WSiC2 (P-4m2, No. 115) / GGA-PBEsol (remark: without LO-TO splitting) / maximum zone-center phonon frequency (no LO-TO splitting) 720 1/cm
B3Nb3N8 (P-6, No. 174) / PET-OMAD-S (machine-learned potential) (remark: without LO-TO splitting) / maximum zone-center phonon frequency (no LO-TO splitting) 1056 1/cm